Simulation summary

r2SCAN meta-GGA run on ZnNH₂F in Pna2₁ finished: hydrostatic charge constant (d_h) = 12.5 pC/N, minimum principal piezoelectric strain coefficient for a field along the polar axis = -7.5 pC/N, max. piezoelectric shear coefficient d_shear = 22.7 pC/N, k²_max (thickness-shear mode) = 14.4 %
r2SCAN meta-GGA run on Al₃MgGeN₅ in Pmn2₁ finished: hydrostatic charge constant (d_h) = 0.6 pC/N, minimum principal piezoelectric strain coefficient for a field along the polar axis = -2.4 pC/N, max. piezoelectric shear coefficient d_shear = 6.4 pC/N, k²_max (thickness-shear mode) = 6.3 %
r2SCAN meta-GGA run on sodium ditungstate in Ima2 finished: hydrostatic charge constant (d_h) = 8.6 pC/N, minimum principal piezoelectric strain coefficient for a field along the polar axis = -11.7 pC/N, max. piezoelectric shear coefficient d_shear = 95.8 pC/N, k²_max (thickness-shear mode) = 52.3 %
r2SCAN meta-GGA run on wurtzite zinc oxide in P6₃mc finished: hydrostatic charge constant (d_h) = 0.1 pC/N, minimum principal piezoelectric strain coefficient for a field along the polar axis = -5.9 pC/N, max. piezoelectric shear coefficient d_shear = 16.7 pC/N, k²_max (thickness-shear mode) = 14.4 %
r2SCAN meta-GGA run on α-quartz silica in P3₂21 finished: hydrostatic charge constant (d_h) = 0.0 pC/N, max. piezoelectric shear coefficient d_shear = 4.7 pC/N, k²_max (thickness-shear mode) = 1.9 %
r2SCAN meta-GGA run on AlN in I-43d finished: hydrostatic charge constant (d_h) = 0.0 pC/N, max. piezoelectric shear coefficient d_shear = 4.5 pC/N, k²_max (thickness-shear mode) = 3.3 %
r2SCAN meta-GGA run on KZnAlS3 in Cc finished: hydrostatic charge constant (d_h) = 0.6 pC/N, max. piezoelectric shear coefficient d_shear = 13.4 pC/N, k²_max (thickness-shear mode) = 3.2 %, sensor FOM (clamped thin film) = 4.3 GV/m
r2SCAN meta-GGA run on CsNbO2F2 in Amm2 finished: hydrostatic charge constant (d_h) = 13.7 pC/N, minimum principal piezoelectric strain coefficient for a field along the polar axis = -5.5 pC/N, max. piezoelectric shear coefficient d_shear = 209.1 pC/N, k²_max (thickness-shear mode) = 81.1 %
r2SCAN meta-GGA run on AlInS₃ in P6₁ finished: hydrostatic charge constant (d_h) = 1.1 pC/N, minimum principal piezoelectric strain coefficient for a field along the polar axis = -0.9 pC/N, max. piezoelectric shear coefficient d_shear = 3.4 pC/N, k²_max (thickness-shear mode) = 0.3 %
r2SCAN meta-GGA run on boehmite (aluminium oxyhydroxide) in Cmc2₁ finished: hydrostatic charge constant (d_h) = 6.2 pC/N, minimum principal piezoelectric strain coefficient for a field along the polar axis = 0.2 pC/N, max. piezoelectric shear coefficient d_shear = 10.6 pC/N, k²_max (thickness-shear mode) = 15.9 %
r2SCAN meta-GGA run on Nb₄Ti₄Ba₄KRb₃O₂₄ in Cm finished: hydrostatic charge constant (d_h) = 27.8 pC/N, max. piezoelectric shear coefficient d_shear = 495.6 pC/N, k²_max (thickness-shear mode) = 87.4 %
r2SCAN meta-GGA run on MgBaO₂ in P3₁21 finished: hydrostatic charge constant (d_h) = 0.0 pC/N, max. piezoelectric shear coefficient d_shear = 16.4 pC/N, k²_max (thickness-shear mode) = 8.9 %
r2SCAN+rVV10 run on CdMg₃Te₄ in P4̄m2 finished: hydrostatic charge constant (d_h) = 0.0 pC/N, max. piezoelectric shear coefficient d_shear = 7.6 pC/N, k²_max (thickness-shear mode) = 1.4 %
r2SCAN meta-GGA run on sodium aluminum fluoride in R3 finished: hydrostatic charge constant (d_h) = 10.5 pC/N, minimum principal piezoelectric strain coefficient for a field along the polar axis = -7.0 pC/N, max. piezoelectric shear coefficient d_shear = 24.4 pC/N, k²_max (thickness-shear mode) = 15.8 %
r2SCAN meta-GGA run on AlLaLi₂Se₄ in I4̄2m finished: hydrostatic charge constant (d_h) = 0.0 pC/N, max. piezoelectric shear coefficient d_shear = 13.6 pC/N, k²_max (thickness-shear mode) = 0.5 %
r2SCAN meta-GGA run on LiErMgWN4 in Pc finished: hydrostatic charge constant (d_h) = 27.3 pC/N, max. piezoelectric shear coefficient d_shear = 122.6 pC/N, k²_max (thickness-shear mode) = 57.1 %